{"compound": "rutile TiO2 with 2 La_Ti and 1 V_O per 8-f.u. cell", "system": "lowest arrangement found, (001) film at 0% biaxial strain, space group P1, the ideal rutile cell's axes a ≤ b", "method": "LDA", "remark": "not checked against measurements; the rutile cell is partly reconstructed; undoped rutile TiO2 comes out much too soft; includes local shifts around the defects", "polar displacement parallel to a averaged over titanium sites [Å]": 0.033, "b component of the average Ti polar displacement [Å]": 0.023, "average c-axis polar displacement of titanium atoms [Å]": 0.047, "point-charge polarization with formal ionic charges [μC cm⁻²]": 7.9}
{"compound": "amorphous indium gallium zinc oxide with an atomic ratio of In:Ga:Zn = 1:2:1", "system": "Ga atom (neighbours O at 1.84, 1.84 and 1.86 Å; H at 1.66 Å; nearest metal In at 3.01 Å; 1.66 Å from the defect) at an O vacancy holding one H (charge +1; as H on metal; the missing O was bonded to 1 In, 1 Ga and 1 Zn; nearest metals Ga at 1.8 Å, In at 2.1 Å, Zn at 2.5 Å, Ga at 2.8 Å and Zn at 3.4 Å)", "method": "HSE06 on r²SCAN geometries", "remark": "such values missed their lab check; a learned potential made the glass", "⁷¹Ga quadrupolar coupling constant C_Q [MHz]": 14.2, "asymmetry parameter η of the electric field gradient tensor": 0.57}
{"compound": "beta-Si3N4 (0001) surface, 6.0 NH2/nm² + 6.0 NH/nm²", "system": "reaction N-HfCl3* + NH3 → N-HfCl2(NH2)* + HCl (co-reactant's ligand exchange; following N-H* + HfCl4 → N-HfCl3* + HCl; the grafted Hf is bonded to one N and three NH2 of the surface), 1.50 nm² cell", "method": "r²SCAN+rVV10", "Hf-N bond length of the newly formed bond in the product [Å]": 2.11}
{"compound": "SiO2 on Si(001)", "system": "O atom (bonded to 1 B at 1.37 Å and 1 Si at 1.65 Å with an angle of 131°; bonded to the added B; 2.0 Å into the amorphous SiO2 from the interface) at a Si dangling bond (backed by three O) with B in place of the Si (charge 0; 3.3 Å into the amorphous SiO2 from the interface) in a stack", "method": "PBEsol ΔSCF on HSE06 geometries", "remark": "atoms' shifts narrowly missed their lab check; one small model of the interface", "defect-induced shift in the O 1s binding energy of the same atom [eV]": 0.33, "initial-state O 1s binding energy shift relative to the same atom in the defect-free structure [eV]": 0.19, "O 1s chemical shift due to final-state effects, relative to the same atom in the defect-free system [eV]": 0.14}
{"compound": "bare Ru(0001) versus hydroxylated monoclinic ZrO2(-111), with 4.5 bridging OH per nm²", "system": "initial uptake of tricarbonyl(trimethylenemethane)ruthenium after the inhibitor butanal (100 Pa; a layer with a one-molecule gap in each cell wherever it stays), precursor at 10 Pa", "method": "transition-state theory on rev-vdW-DF2//r²SCAN+rVV10 (no better than guessing on published processes)", "remark": "this method missed its lab check on sticking probabilities; first steps on ideal surfaces, not a film's selectivity; the limits are for a further step that takes 1 s or no time; this approach missed its lab check on selectivity; uptake on Ru(0001) is rough; uptake on ZrO2 is rough", "lower bound on log10 of the ratio of uptake rates, Ru(0001) to ZrO2, at 150 °C": 3.6, "lower bound on log10 of the ratio of uptake rates, Ru(0001) to ZrO2, at 250 °C": 3.2, "lower bound on log10 of the ratio of uptake rates, Ru(0001) to ZrO2, at 350 °C": 2.9, "upper limit of log10 of the uptake rate on Ru(0001) over that on ZrO2 at 150 °C": 9.4, "upper limit of log10 of the uptake rate on Ru(0001) over that on ZrO2 at 250 °C": 10.2, "upper limit of log10 of the uptake rate on Ru(0001) over that on ZrO2 at 350 °C": 8.8}
{"compound": "gas-phase dissociative ionization e⁻ + GeEt4 → GeEt3 + C2H5⁺ + 2 e⁻", "method": "r²SCAN-D4//ωB97X-D3(BJ)", "remark": "not checked against measurements", "minimum energy thermochemically required for the reaction at 0 K [eV]": 11.24}
{"compound": "Ta(NH2)(HI)I4 adsorbed on the N termination of epsilon-TaN(10-11)", "method": "r²SCAN+rVV10//rev-vdW-DF2", "remark": "the same calculation in rev-vdW-DF2 missed its lab check; some starts fell apart, so it may be short-lived", "formation energy relative to Ta(s), HI(g), NH3(g) and H2(g) [eV]": -7.26}
{"compound": "monoclinic (P21/c) ZrO2 with Sc on 6.25% of the cation sites, compensating vacancies on 1.56% of the O sites and uncompensated vacancies on 3.12% of the O sites", "system": "stress-free, one quasi-random Zr30Sc2O61 cell", "method": "GGA-PBEsol", "remark": "not checked against measurements", "tr(ε^S)/3 (static, relative)": 21.0, "mean optical dielectric constant": 6.09, "lowest principal low-frequency permittivity at constant strain, electronic plus ionic": 17.7, "intermediate principal component of the static permittivity tensor (clamped)": 21.9, "largest principal static relative permittivity ε^S": 23.4}